Computed values

Compound	Case	Theory	Remark	Result
wurtzite GaN with Y on 25% of the cation sites	stress-free, one quasi-random Ga36Y12N48 cell	HSE06 on r²SCAN+rVV10 geometries	this method missed its lab check	computed E_g (counting any defect levels) 3.09 eV
TiO₂ (anatase, 8 f.u.) with Ti partially replaced by 1 In and 1 P	most stable of the configurations tested, unstressed, monoclinic Cm	PBEsol	not checked against measurements	computed E_g 2.29 eV
antipolar orthorhombic (Pbca) ZrO2 with La on 12.5% of the cation sites and compensating vacancies on 3.12% of the O sites, with the dopants filling adjacent cation planes in turn, normal to the polar phase's c axis	Zr₂₈La₄O₆₂ supercell, cell shape and volume relaxed to zero stress	HSE06 on r²SCAN+rVV10 geometries	not checked against measurements; the antipolar phase is strongly distorted	computed E_g (counting any defect levels) 5.21 eV
wurtzite Al₀.₇₅Sc₀.₂₅N alloyed with B at 4.17% of the cation sites	0 GPa, Al₃₄Sc₁₂B₂N₄₈ quasirandom supercell, single configuration	HSE06 on r²SCAN+rVV10 geometries	this method missed its lab check	computed E_g (counting any defect levels) 4.62 eV
monoclinic P21/c-phase HfO₂ containing Zr on 25% of the cation sites, with the dopants filling one cation plane and then the adjacent one, normal to the polar phase's c axis	Hf₂₄Zr₈O₆₄ supercell, cell shape and volume relaxed to zero stress	HSE06	-	computed E_g (counting any defect levels) 5.54 eV
Pca2₁ ZrO₂ with an uncompensated oxygen-vacancy concentration of 1.56% of the O sublattice	(111) film under -2% biaxial epitaxial strain, Zr₃₂O₆₃ cell	HSE06 on r²SCAN+rVV10 geometries	not checked against measurements	computed E_g (counting any defect levels) 2.41 eV
antipolar orthorhombic (Pbca) Hf0.5Zr0.5O2 with Sc on 6.25% of the cation sites and compensating vacancies on 1.56% of the O sites	clamped to the polar phase's (111) plane at 0% biaxial strain, in its own lowest orientation, one quasi-random Hf15Zr15Sc2O63 cell	PBEsol	not checked against measurements	computed E_g (counting any defect levels) 3.60 eV
O-deficient Y-doped monoclinic HfO₂ (P21/c), 6.25% of cations replaced by Y, 1.56% of O sites vacant to balance the dopant and 1.56% more vacant and uncompensated	0 GPa, Hf₃₀Y₂O₆₂ quasirandom supercell, single configuration	LDA	not checked against measurements	computed E_g (counting any defect levels) 1.48 eV
antipolar orthorhombic (Pbca) ZrO2 with Si on 6.25% of the cation sites	clamped to the polar phase's (111) plane at +3% biaxial strain, in its own lowest orientation, one quasi-random Zr30Si2O64 cell	HSE06 on r²SCAN+rVV10 geometries	not checked against measurements	computed E_g (counting any defect levels) 5.01 eV
wz-ZnO	(0001) thin film, in-plane biaxial strain -2%, homogeneous ferroelectric switching along the path through the planar h-BN-like configuration	HSE06 on r²SCAN+rVV10 geometries	-	computed E_g (at the transition state) 2.86 eV
polar orthorhombic (Pca21) Hf0.5Zr0.5O2 with Lu on 6.25% of the cation sites and compensating vacancies on 1.56% of the O sites	(001) film at 0% biaxial strain, one quasi-random Hf15Zr15Lu2O63 cell	HSE06 on r²SCAN+rVV10 geometries	not checked against measurements	computed E_g (counting any defect levels) 4.93 eV
halite-type Al₀.₆₇Sc₀.₃₃N with gallium replacing 33.3% of the host cations	0 GPa, Sc₁₆Al₁₆Ga₁₆N₄₈ quasirandom supercell, single configuration	r2SCAN	the same calculation in HSE06 missed its lab check	computed E_g (counting any defect levels) 2.03 eV
cation–anion codoped Pca2₁ HfO₂ (Ta on 12.5% of cation sites, N on 6.25% of anion sites)	unstressed, one Hf₂₈Ta₄O₆₀N₄ SQS, +P to −P along the lowest unconstrained path located, 32 f.u. switched	HSE06 on r²SCAN+rVV10 geometries	-	computed E_g (at the transition state) 4.46 eV
van der Waals stack of 4 WSe₂ monolayers in AbA/CaC/BcB/CbC registry	stacking sequence read from the bottom up, capital letters denote anions	HSE06 on r²SCAN+rVV10 geometries	not checked against measurements	computed E_g 1.66 eV
cubic rock salt Al₀.₈₃Sc₀.₁₇N:O (O on 6.25% of anion sites) with compensating cation vacancies on 2.08% of cation sites	0 GPa, Al₃₉Sc₈N₄₅O₃ quasirandom supercell, single configuration	r2SCAN	the same calculation in HSE06 missed its lab check	computed E_g (counting any defect levels) 2.64 eV
Zn-doped brookite TiO₂ (1 Zn on Ti sites and 1 oxygen vacancy per 16 f.u.)	energetically preferred among sampled configurations, mechanically free, P1 structure	HSE06 on r²SCAN+rVV10 geometries	not checked against measurements; the brookite cell's phonons weren't tested	computed E_g 3.99 eV
a 4-layer stack of WS2 in AbA BcB AbA BcB stacking	sites lettered from the bottom, anions in capitals	optB86b-vdW	not checked against measurements	computed E_g 1.16 eV
8-formula-unit BaTiO₃ perovskite supercell with 2 Hf substituted for Ti	single quasirandom supercell with Cm symmetry at zero stress	LDA	not checked against measurements	computed E_g 2.35 eV
CuInP₂S₆ monolayer (CuInP₂S₆-type)	biaxial strain: +2%, relaxed, initial structure: polar, dipole: up	r2SCAN	not checked against measurements	computed E_g 1.84 eV
rutile TiO₂ with 2 La_Ti and 1 V_O per 8-f.u. cell	lowest-energy configuration found, (110) film coherently strained to SnO₂, space group P1	DD-PBE0 on r²SCAN+rVV10 geometries	not checked against measurements; the rutile cell is probably only metastable; the rutile cell is partly reconstructed; for one orientation of the dopants	computed E_g 4.71 eV
polar orthorhombic (Pca21) ZrO2 with Ge on 12.5% of the cation sites, with the dopants clustered on neighbouring sites	stress-free, Zr28Ge4O64 cell, lowest unconstrained path found for polarization reversal in 32 formula units	HSE06 on r²SCAN+rVV10 geometries	-	computed E_g (at the transition state) 5.28 eV
zinc blende AlN co-doped with 12.5% Ca and 12.5% Zr on the cation sites	0 GPa, Al₃₆Ca₆Zr₆N₄₈ quasirandom supercell, single configuration	HSE06 on r²SCAN+rVV10 geometries	this method missed its lab check	computed E_g (counting any defect levels) 2.81 eV
zinc blende GaN co-doped with 25% Mg and 25% Ti on the cation sites	0 GPa, Ga₂₄Mg₁₂Ti₁₂N₄₈ quasirandom supercell, single configuration	HSE06 on r²SCAN+rVV10 geometries	this method missed its lab check	computed E_g (counting any defect levels) 2.36 eV
non-polar orthorhombic (Pbcn) HfO2 with Sn on 12.5% of the cation sites	stress-free, one quasi-random Hf28Sn4O64 cell	PBEsol	not checked against measurements	computed E_g (counting any defect levels) 4.04 eV